DFT-r2SCAN run on copper germanide Cu7Ge [Fm-3m, no. 225], Ge_{Cu}[0] (next to 12 Cu), Ge-rich limit, 32-atom supercell (remark: doubtful) finished: E_form = 0.23 eV
DFT (LDA) run on cubic double perovskite Ba2LuBiO6, Va_{O}[0], 30-atom supercell, elemental reference states (remark: doubtful: it includes the strain energy of another functional's geometry) finished: E_form = 2.70 eV
SCAN+rVV10 run on In2Ga3PSb4 [Cm, no. 8], Va_{In}[0] (site 1 of 2), 30-atom supercell, elemental reference states (remark: doubtful: it includes the strain energy of another functional's geometry) finished: E_form = 1.71 eV
SevenNet-l3i5 (machine-learned potential) run on Bi2Sb2S3Se3, Va_{Se}[0] (next to 3 Bi and 2 Sb) in a sheet, 30-atom supercell, elemental reference states finished: E_form = 1.12 eV
DFT-r2SCAN run on intermetallic CoNiCu [P4mm, no. 99], Co_{Ni}[0] (next to 4 Cu and 8 Ni), 54-atom supercell, elemental reference states finished: E_form = 0.04 eV
DFT-HSE06 run on CaPb2SnTe4 [P2/m], neutral Te vacancy (next to 1 Ca, 3 Pb and 2 Sn), 32-atom cell, from the pure elements (remark: doubtful: it includes the strain energy of another functional's geometry) finished: E_form = 2.43 eV
vdW-DF3-opt2 run on scandium selenide Sc8Se [P-62m, no. 189], Va_{Sc}[0] (13-fold site), Se-rich limit, 27-atom supercell (remark: doubtful: it includes the strain energy of another functional's geometry) finished: E_form = 1.77 eV
DFT-HSE06 run on intermetallic LuPtAl [Pnma, no. 62], C_{i}[0], 24-atom supercell, elemental reference states (remark: doubtful: it includes the strain energy of another functional's geometry) finished: E_form = 1.70 eV
DFT-PBEsol run on Ga6N5Sb [Pm, no. 6], Va_{Ga}[0] (site 4 of 6), 24-atom supercell, elemental reference states finished: E_form = 3.86 eV
DFT-r2SCAN run on indium gallium aluminum arsenide In4GaAl2As7 [P1, no. 1], Al_{As}[0] (site 7 of 7), 28-atom supercell, elemental reference states (remark: doubtful: it includes the strain energy of another functional's geometry) finished: E_form = 3.27 eV
DFT-HSE06 run on intermetallic Ca2CoIn8 [P4/mmm, no. 123], Va_{In}[0] (site 1 of 3), 33-atom supercell, elemental reference states (remark: doubtful: it includes the strain energy of another functional's geometry) finished: E_form = 0.80 eV
DFT-HSE06 run on titanium nickel phosphide Ti5Ni4P4 [P-1, no. 2], Ni_{P}[0], 26-atom supercell, elemental reference states (remark: doubtful: it includes the strain energy of another functional's geometry) finished: E_form = 3.31 eV
DFT-HSE06 run on silver thallium tin fluoride AgTlSnF6 [P312, no. 149], Li_{i}[0], 27-atom supercell, elemental reference states (remark: doubtful: it includes the strain energy of another functional's geometry) finished: E_form = -1.50 eV
DFT-HSE06 run on SnGe12Si [R3m, no. 160], Va_{Ge}[0] (site 9 of 12), 42-atom supercell, elemental reference states (remark: doubtful: it includes the strain energy of another functional's geometry) finished: E_form = 3.23 eV
DFT-HSE06 run on zirconium arsenide Zr4As3 [I-43d, no. 220], Zr_{i}[0], Zr-rich limit, 28-atom supercell (remark: doubtful: it includes the strain energy of another functional's geometry) finished: E_form = 4.83 eV
DFT-r2SCAN run on BaSn2F5I [Pmma, no. 51], Va_{I}[0], 36-atom supercell, elemental reference states finished: E_form = 3.30 eV
vdW-DF3-opt1 run on TiV3C2Ge2 [P3m1], neutral Ge-on-V antisite (site 2 of 3), 32-atom cell, from the pure elements (remark: doubtful: it includes the strain energy of another functional's geometry) finished: E_form = 4.52 eV
PET-OMat-S (machine-learned potential) run on titanium iron cobalt antimonide Ti2FeCoSb2 [P-4m2, no. 115], Co_{Fe}[0], 24-atom supercell, elemental reference states finished: E_form = -0.84 eV
DFT-r2SCAN run on Sr3Ag2In9 [C2/m], neutral In-on-Sr antisite (17-fold site), 28-atom cell, from the pure elements finished: E_form = 2.33 eV
DFT-r2SCAN run on Cu2CdSnS3Se [Cm, no. 8], S_{Se}[0], 32-atom supercell, elemental reference states finished: E_form = -0.18 eV
DFT-r2SCAN run on In6Al2P5Sb3 [Pm], neutral In vacancy (site 6 of 6), 32-atom cell, from the pure elements finished: E_form = 3.94 eV
DFT-r2SCAN run on hafnium molybdenum silicide Hf5MoSi4 [P4/m, no. 83], Hf_{i}[0], 30-atom supercell, elemental reference states finished: E_form = 4.46 eV
DFT-r2SCAN run on In2Ga3P4As [Cm], neutral Ga vacancy (site 2 of 3), 30-atom cell, from the pure elements (remark: doubtful) finished: E_form = 4.64 eV
DFT (LDA) run on Al4PAsSb2 [I-4, no. 82], Va_{Al}[0], 40-atom supercell, elemental reference states (remark: doubtful: it includes the strain energy of another functional's geometry) finished: E_form = 3.70 eV